When an O atom (neighbours Zn at 1.79 Å (which has 3 O), Ga at 1.87 Å (4 O), In at 2.39 Å (6 O); 3.52 Å from the defect) at an O vacancy (charge +1; the missing O was bonded to 1 In, 1 Ga and 2 Zn; nearest metals Zn at 2.1 Å, Ga at 2.2 Å, In at 2.4 Å, Zn at 2.9 Å and Zn at 2.9 Å) in amorphous InGaZnO4 of low density (4.75 g/cm³) is calculated with HSE06 on r2SCAN geometries (remark: a learned potential made the glass; this form is never the stable one in HSE06), the net s spin on the atom (in its PAW sphere) is 0.003 electrons and the net p spin on the atom (in its PAW sphere) is 0.037 electrons.